Calculated properties

Within DFT (r2SCAN), W₇Ge₃ (tungsten germanide) [P2₁/m, #11] is found to have an atomic volume of 18.0 Å³/atom.

Within DFT (r2SCAN), Ti₂BC [C2/m, #12] is found to have an atomic volume of 10.7 Å³/atom.

La₂ZnRhSe₆ (lanthanum zinc rhodium selenide) [P1, #1] was studied in r2SCAN+rVV10, where its calculated E_gap equals 0.00 eV.

The (130) surface of Ca6CoPd8Si3 [C2/m] (no spin) was studied in DFT-PBEsol, where its surface energy σ equals 1.14 J m-2.

GeW₂S₆ [C2/m, #12] was studied in r2SCAN+rVV10, where its magnetic moment equals 0.00 μB/atom.

Within r2SCAN+U, FeZrO₄ (iron zirconium oxide) [P2₁/c, #14] is found to have a calculated E_gap of 0.61 eV.

Within PBEsol+U+V (U and V by linear response), VAsO₄ [Pnma, #62] (element: V) is found to have a PBEsol+U+V max. site moment of 1.51 μ_B.

LiMnP (lithium manganese phosphide) [P4/nmm, #129] was studied in DFT (r2SCAN), where its maximum local moment m_max equals 3.83 μ_B, its saturation magnetisation μ_0M_s equals 0.00 T and its E(lowest non-FM order) − E(FM) equals -526 meV per magnetic atom.

Within DFT (r2SCAN), WMo3N6 [R3] is found to have an atomic volume of 10.9 Å³/atom.

tetragonal Mn₃Ge [I4/mmm, #139] was studied in DFT (r2SCAN), where its shear modulus equals 84 GPa and its Young's modulus E equals 204 GPa.

Within DFT (r2SCAN), MgZn₃Se₄ (magnesium zinc selenide) [Pmn2₁, #31] is found to have a magnetic moment of 0.00 μB/atom.

Within DFT (r2SCAN), Fe₄CoPt₂Ga intermetallic [P4/mmm, #123] is found to have a density of 11.81 g/cm^3, an energy above the convex hull of competing phases of 127 meV/atom, a cohesive energy of 4.91 eV per atom and a DOS at the Fermi level of 0.50 per eV per atom.